First-principles data

compound & system & functional & density of states within about 0.4 eV of the Fermi level [states/eV per atom] \\
\hline
AlTaTe4 & two-dimensional crystal & r²SCAN & 0.292 \\